{"formula": "(0001)-oriented β-Si3N4 with surface concentrations of 6.0 × 10¹⁴ NH2/cm² and 6.0 × 10¹⁴ NH/cm²", "case": "surface N atom (bonded to 2 H and Si, and to Ir of the adsorbate; 0.3 Å above the adsorbate-free surface's top heavy atom) beside the adsorbed product of the step N-H* + Ir(acac)3 → N-Ir(acac)2* + Hacac, at a coverage of 0.67/nm²", "xc": "HSE06 ΔSCF on r2SCAN+rVV10 geometries", "remark": "its lab check passed, but had no case like this; the product may have lower forms", "N 1s XPS peak position on a binding-energy scale zeroed at the adsorbate-free surface's vacuum level and calibrated with one measured line [eV]": 403.48, "EB(N 1s) − EB(substrate N 1s) [eV]": 3.05}